{"formula": "three-coordinated Si defect (2 × Si, 1 × O neighbors) near the interface of Si(001) with HfO2", "case": "0.6 Å into the Si from interface 2, the lower (001) face of Si against HfO2, total charge -1, reaction: Si-H + H in a bond of the channel → bare Si + H2", "xc": "HSE06 hybrid DFT", "remark": "one path at one site in one model; the bonds that change differ from those named; an end point may not be fully relaxed; the path dips below its end; this method missed its lab check", "energy of the final state relative to the neutral dangling bond alone, H2 in the gas and an electron at the conduction edge of Si [eV]": 0.18}
{"formula": "OCCHCO* dissociation into CHCO* and CO* on Rh(100)", "xc": "RPBE//rev-vdW-DF2", "remark": "not checked against measurements", "ΔEr (each adsorbed species calculated separately) [eV]": -1.18}